Calculated properties

DFT-r2SCAN run on amorphous In-Ga-Zn oxide (In:Ga:Zn = 1:3:6), Ga atom (bonded to 6 O; to 5 O without the defect; 2.68 Å from the defect) at interstitial H (charge -1; as a hydroxyl; nearest metals Zn at 2.5 Å, Ga at 2.5 Å, Zn at 2.5 Å, Ga at 2.7 Å and Zn at 3.0 Å) (remark: not checked against measurements; a learned potential made the glass; metals trap two of the electrons, and in HSE06 such forms are almost never as stable as charge +1; includes a lasting rearrangement of the glass; without the cell's charged background, about 0.2 eV higher per unit of positive charge; with the core hole its sign may differ) finished: initial-state contribution to the Ga 1s binding energy shift from the average over Ga atoms in the defect-free film = -0.30 eV, initial-state Ga 1s core-level binding energy shift relative to the same atom in the defect-free structure = -0.22 eV
optB86b-vdW on r2SCAN geometries run on HfB2 [P6/mmm], Sn migration by the interstitial mechanism (remark: not checked against measurements; may not be converged with the cell's size) finished: formation energy of the highest transition state for Sn migration, referenced to bulk Sn = 16.78 eV
DFT-HSE06 run on ZrSiO4 [I41/amd], N on O's site next to P on Si's site, charge -1, spin 1/2, about C1 symmetry, nucleus: Si with 4 O at 1.61 to 1.63 Å, 3.68 Å from the atom with the most spin (remark: this charge is never the stable one) finished: spin density integrated over the atom's Voronoi cell = 0.005 electrons, PAW-sphere p spin population of the atom = 0.002 electrons, d contribution to the site's PAW-sphere spin magnetisation = 0.002 electrons
LAK on r2SCAN geometries run on amorphous Ga-Zn mixed oxide with a molar Ga-to-Zn ratio of 5:1, Ga atom (bonded to 4 O; 3.82 Å from the defect) at interstitial H (charge -1; as a hydroxyl; nearest metals Ga at 2.3 Å, Ga at 2.5 Å, Ga at 2.6 Å, Zn at 2.7 Å and Ga at 2.9 Å) (remark: such values missed their lab check; a learned potential made the glass; metals trap two of the electrons) finished: C_Q (e²qQ/h) of ⁷¹Ga = -11.3 MHz
RPBE on rescaled r2SCAN geometries run on CoTi [Pm-3m], C in an interstitial position (C_i), most stable site, C next to 2 Co and 4 Ti, C taken from diamond (remark: not checked against measurements; run without spin, though r2SCAN and PBEsol would make the crystal ferromagnetic) finished: heat of solution without zero-point correction = -0.85 eV
r2SCAN+rVV10 run on α-AlF3(01-12), 5c site, ligand transfer F* + AlCl(CH3)2 → CH3* + AlFCl(CH3), which hands CH3 to a top Al atom (originally bonded to 5 F), 1.92 nm² cell (remark: this method missed its lab check on barriers; a higher saddle may lie on the way; a lower path may exist; a more strongly bound state lies off this path; the saddle may be that of another motion) finished: max_(i<j) (Ej − Ei) along the reaction path, including desorption = 3.09 eV
a mean-field microkinetic model on RPBE//rev-vdW-DF2 (worse than guessing on published processes) run on Mo(PhEt)2/purge/NH3/purge sequence for thermal Mo ALD on Mo(321), doses: 10 Pa for 2 s then 100 Pa for 10 s, with 5 s purges, PhEt: ethylbenzene (remark: this model missed its lab check; every site acts as a step edge in the model; the precursor already loosens a ligand as it lands; the model has no sink for the precursor's carbon, so any that stays limits growth; saturation is unsure, as dense layers rebuild the surface; no growth of Mo, with solid C favoured; that may be false, as this functional puts deposition too far uphill; the precursor alone deposits more if its residues can form a compound; a gap in growth may be false, as a full layer can jam in the model) finished: net per-cycle Mo growth at 300 °C = 0.00 atoms/nm², net per-cycle Mo growth at 400 °C = 0.00 atoms/nm²
rev-vdW-DF2//r2SCAN+rVV10 run on amorphous Si3N4 functionalized with NH2 (4.3/nm²) and NH (4.3/nm²), etch step (*N)SiF3 + HF(g) + H2O(g) → *NH + H2O(g) + SiF4(g) (HF breaking the last Si-N back bond, with H2O as the proton's relay; once the site has reacted with 2 HF), at the Si that starts bonded to F at 1.58, F at 1.58, F at 1.58 and N at 1.67 Å, whose 1.67 Å bond breaks, 1.16 nm² cell (remark: r2SCAN+rVV10 missed its lab check on barriers; a proton is already shared or passed in the adsorbed state; its edge-sharing tetrahedra may be unusually reactive; one patch of a glass that a learned potential made; one site of one small amorphous model; the surface is metastable, as it has a lower form) finished: Ea (from the adsorbed state) = 1.40 eV
DFT-PBEsol run on clean Au(111) surface, band of the symmetric C-H stretch of CH3 bonded to Si (3 modes per cell) at the reacting site after the step SiMe3(NMe2) → SiMe3* + NMe2*, 1.2 nm² cell (remark: the real surface's full reconstruction is left out; the product may have lower forms) finished: bond length averaged over the stretching bonds = 1.106 Å
r2SCAN+rVV10 run on hydroxylated α-Al2O3(0001) termination with 15.3 μ-OH/nm², C atom (in a molecule with no bond to the surface; bonded to 3 H and C) of intact adsorbed butanal, coverage 0.73 per nm² finished: d_min(C–H) = 1.09 Å, length of the longest carbon–hydrogen bond = 1.10 Å, d(C–C) = 1.52 Å, Δz above the uppermost heavy atom of the adsorbate-free surface = 3.3 Å
DFT-PBEsol run on Zn-substituted Pbca Hf0.5Zr0.5O2 (antipolar orthorhombic), Zn/(all cations) = 3.12%, compensating O vacancy site fraction = 1.56%, clamped to the polar phase's (111) plane at -2% biaxial strain, in its own lowest orientation, one quasi-random Zr16Hf15ZnO63 cell (remark: not checked against measurements) finished: shortest cell edge in the pseudocubic setting = 4.980 Å, median of the three pseudocubic lattice parameters = 5.039 Å, length of the longest pseudocubic cell edge = 5.195 Å
HISS run on zinc-blende SiGe [F-43m], Sb on Si's site next to a vacancy of Si, an ordered alloy, net spin 2 μB at charge -1 and 1 μB at charge -2 (remark: the same atoms are lower as another defect; the spin is unsure; it has rearranged away from the named sites; such values missed their lab check) finished: relaxation energy in charge state -2, from the equilibrium geometry of charge state -1 = 0.64 eV